PET-OMat-S (machine-learned potential) run on Hf2NbTl (space group Cmcm) finished: arithmetic mean of the Voigt and Reuss shear moduli = 41.55 GPa, isotropic Young's modulus in the Voigt–Reuss–Hill (VRH) scheme = 110.8 GPa, Poisson's ratio from the Hill-averaged bulk and shear moduli = 0.333, longitudinal sound velocity v_l (polycrystalline) = 3.593 km/s, transverse elastic wave velocity in the polycrystal = 1.796 km/s, elastic Debye temperature θ_D = 217.1 K
PET-OMat-S (machine-learned potential) run on TaTi3C2Al2 (space group Pmm2) finished: arithmetic mean of the Voigt and Reuss shear moduli = 55.67 GPa, isotropic Young's modulus in the Voigt–Reuss–Hill (VRH) scheme = 145.9 GPa, Poisson's ratio from the Hill-averaged bulk and shear moduli = 0.310, longitudinal sound velocity v_l (polycrystalline) = 6.017 km/s, transverse elastic wave velocity in the polycrystal = 3.154 km/s, elastic Debye temperature θ_D = 426.5 K
WC run on Cu2SnS2Te (space group Imm2) finished: arithmetic mean of the Voigt and Reuss shear moduli = 22.18 GPa, isotropic Young's modulus in the Voigt–Reuss–Hill (VRH) scheme = 59.78 GPa, Poisson's ratio from the Hill-averaged bulk and shear moduli = 0.347, longitudinal sound velocity v_l (polycrystalline) = 4.196 km/s, transverse elastic wave velocity in the polycrystal = 2.030 km/s, elastic Debye temperature θ_D = 240.6 K
PBEsol run on Al4CN2Se (space group I-42m) finished: arithmetic mean of the Voigt and Reuss shear moduli = 84.63 GPa, isotropic Young's modulus in the Voigt–Reuss–Hill (VRH) scheme = 212.2 GPa, elastic tensor component C11 = 229.7 GPa, elastic tensor component C12 = 103.5 GPa, elastic tensor component C13 = 111.5 GPa